compound	symmetry	case	functional	resistivity from phonons at 300 K (in the basal plane) [μΩ cm]	resistivity from phonons at 300 K (along c) [μΩ cm]	electron-phonon coupling constant λ	electrons' mean free path at 300 K [nm]	experiment
tetragonal LaRhNiGa2	I-4m2, No. 119	in the unit cell of SrRhNiGa2	DFT (PBEsol)	59.90	20.11	0.608	4.027	-
trigonal BaLaAu2As2	P-3m1, No. 164	-	DFT (r2SCAN)	103.2	5432	0.827	2.294	-
NiAl2	I4/mcm	-	DFT (PBEsol)	7.081	13.95	0.430	11.82	-
trigonal CoAuIn3	P3m1, No. 156	at 9 GPa	DFT (r2SCAN)	6.808	13.74	0.131	23.83	-
tetragonal LaRh2PtB	P4/mmm, No. 123	-	DFT (r2SCAN)	16.93	28.50	0.154	42.38	-
rhombohedral YZrP2	R-3m, No. 166	-	DFT (r2SCAN)	21.86	21.78	0.407	6.783	-
RhAlCu6	P4/mmm	-	DFT (r2SCAN)	6.076	7.412	0.134	23.53	-
rhombohedral Nb3Mo3SnGe	R3, No. 146	-	DFT (r2SCAN)	58.71	55.79	0.441	3.935	-
tetragonal TiCoAl	I4mm, No. 107	-	DFT (r2SCAN)	55.91	38.71	0.588	3.415	-
trigonal PdAuSn2	P-3m1, No. 164	-	DFT (PBEsol)	10.89	16.78	0.463	9.626	-
trigonal PdNiAgIn2	P3m1, No. 156	at 8 GPa	DFT (PBEsol)	7.465	13.77	0.336	11.21	-
tetragonal Nb2TaIr	P4_2/mmc, No. 131	-	DFT (r2SCAN)	24.29	24.81	0.354	6.880	-
body-centered cubic V	-	ε_[111] = +1.5%, uniaxial	DFT (PBEsol)	25.35	24.94	1.720	1.543	unstrained V (Im-3m): resistivity 19.9 μΩ cm (293 K); unstrained V (bcc, Im-3m): resistivity 19.6 μΩ cm (293 K), electron–phonon coupling constant 0.6
tetragonal Ir5LiAl4	P4/mmm, No. 123	-	DFT (r2SCAN)	2.746	3.627	0.129	52.14	-
tetragonal Ca3PdAg2	P4/mmm, No. 123	-	DFT (r2SCAN)	12.06	13.34	0.327	11.24	-
Ti2Al	P-62m	-	DFT (PBEsol)	47.88	104.8	0.339	4.446	-